First-principles data

Formula; Symmetry; Case; Theory; Remark; Isotropic ¹³C hyperfine coupling a [MHz]; Axial ¹³C hyperfine coupling b (A∥ = a + 2b) [MHz]
4H-SiC; P6_3mc, hexagonal; interstitial oxygen atom adjacent to gallium substituting for silicon, 4H polytype, charge 0, spin 1/2, on the quasi-cubic site of Si, about Cs symmetry, nucleus: C with 4 Si at 1.86 to 1.90 Å, 2.83 Å from the atom with the most spin, mean of 2 alike; r²SCAN on HSE06 geometries; in a test radical the isotropic part was over 25% off the all-electron value; 22.7; 4.02